DFT results

r2SCAN+U gives PuPb2RbBr8 (P2/m, monoclinic) an absolute local spin moment on Pu including SOC of 4.65 μ_B and a total ms (with SOC) of 4.86 μB per formula unit.
r2SCAN+U gives TlNpO5P (C2/c, monoclinic) an absolute local spin moment on Np including SOC of 2.40 μ_B and a total ms (with SOC) of 2.88 μB per formula unit.